PdPtCl6 (space group No. 15), treated as non-magnetic by r2SCAN+rVV10 => volumetric mass density 4.69 g/cm3, atomisation energy per atom 2.98 eV per atom
Rb3SrTlSn3 (space group No. 36) by DFT-r2SCAN => net magnetization 0.00 μB/atom
Mg2P2Se6 (space group No. 148) by HSE06+D3 => formation enthalpy -0.73 eV per atom
NbNiB (space group No. 63) by the RPA on formation and cohesion (on PBEsol's orbitals) => random-phase-approximation (RPA) formation energy -0.59 eV per atom